Calculated properties

According to r2SCAN with semicore states, an O atom (bonded to 1 In, 1 Ga and 2 Zn at 1.88 to 2.29 Å) in a-InGaZnO₄ (cooling rate 270 K/ps) (defect-free, quenched sample 2) (remark: such values missed their lab check; a learned potential made the glass) has a quadrupole coupling C_Q of ¹⁷O of 3.88 MHz.